First-principles data

At the rev-vdW-DF2 level, C2H6 adsorbate on Al/Cu-terminated η2-CuAl(001) slab (axes b < c < a) shows a C–H bond distance in the adsorbate of 1.10 Å and a d_C–C of the adsorbed species of 1.52 Å. At the rev-vdW-DF2 level, SiH3CH3 adsorbed on Si-terminated MnP-type RhSi(011) (axes b < a < c) precovered with 8.8 Cl per nm² (1.58 nm² cell) (remark: a pose with a barely broken bond is lower; an adsorbed state may be short-lived) shows a C–H bond distance in the adsorbate of 1.10 Å, a C–Si bond distance in the adsorbate of 1.88 Å and a maximum Si–H bond distance in the adsorbate of 1.50 Å.